DFT results

HISS predicts that Ta₃Pb (space group Cmcm, no. 63) has a theoretical band gap of 0.00 eV. In the lab, Ta3Pb (Pm-3n) shows a band gap of 0 eV (a metal, no gap).

DFT-PBEsol predicts that MgHgTe₂ (space group P4̄m2, no. 115) (-0.5% (001) biaxial strain) has a theoretical band gap of 0.59 eV.

hybrid DFT (HSE06) predicts that CsAg2YCl6 (space group R-3) has a theoretical band gap of 4.68 eV.

DFT-PBEsol predicts that Nb₃RuCN₂ (space group Imm2, no. 44) has a theoretical band gap of 0.00 eV.

DD-PBE0 predicts that K₂YO₆I (space group Fm3̄m, no. 225) (+3% (001) biaxial strain) has a theoretical band gap of 5.21 eV.

hybrid DFT (HSE06) gives Mg₂AuNi (space group P4/mmm, no. 123) a theoretical band gap of 0.00 eV.

DFT (r2SCAN) predicts that ZrV3Co2 (space group Fmm2) has a theoretical band gap of 0.00 eV.

hybrid DFT (HSE06) predicts that TaCoIrAl (space group Pmmm, no. 47) (in the TaRuIrAl lattice) has a theoretical band gap of 0.00 eV.

DFT (r2SCAN) predicts that rubidium iodide (space group P6₃/mmc, no. 194) has a theoretical band gap of 4.37 eV. In the lab, RbI (rocksalt, Fm-3m) shows a band gap of 6.1 eV.

PBEsol+D3 predicts that Mg3ZnSi2O8 (space group R-3m) has a theoretical band gap of 3.73 eV.

MN12-SX gives GaAlN2 (space group Pmmn) (-1% biaxial strain in the (100) plane) a theoretical band gap of 4.03 eV.

Hartree-Fock gives SrCaZr₂O₆ (space group Pmc2₁, no. 26) a theoretical band gap of 14.30 eV.

DFT-PBEsol gives MgSc₂GeO₆ (space group P3̄m1, no. 164) (+0.8% (0001) biaxial strain) a theoretical band gap of 0.00 eV.

DFT-PBEsol gives In₂Al₃PAs₄ (space group I4̄m2, no. 119) ([001], [100] shear strain component = +1.2%) a theoretical band gap of 0.92 eV.

DFT-PBEsol predicts that MgCdZnS3 (space group R3m) has a theoretical band gap of 1.71 eV.

DFT (r2SCAN) gives MgCd₃Se₄ (space group R3m, no. 160) a theoretical band gap of 1.38 eV.

HISS predicts that ZrNb₂ReS₈ (space group P3m1, no. 156) (-0.8% (0001) biaxial strain) has a theoretical band gap of 0.00 eV.

r²SCAN+SOC gives Mg₂BeHg₃Te₆ (space group P3m1, no. 156) a theoretical band gap of 0.15 eV.

AM05 predicts that LaInSe₂ (space group Pmn2₁, no. 31) has a theoretical band gap of 1.16 eV.

hybrid DFT (HSE06) predicts that Nb₃W (space group Pm3̄n, no. 223) has a theoretical band gap of 0.00 eV.

HLE17 predicts that InAl₃Ga₂N₆ (space group Cm, no. 8) (+1.5% (001) biaxial strain) has a theoretical band gap of 2.73 eV.

HSE12s predicts that YNi₂GeP (space group I4mm, no. 107) has a theoretical band gap of 0.00 eV.

DD-RSH-CAM predicts that Li₇O₂Cl₃ (space group I4/mmm, no. 139) has a theoretical band gap of 8.65 eV.

r²SCAN+rVV10 predicts that Pb₄SeTe₃ (space group P4/mmm, no. 123) (+1.5% (110) biaxial strain) has a theoretical band gap of 0.62 eV.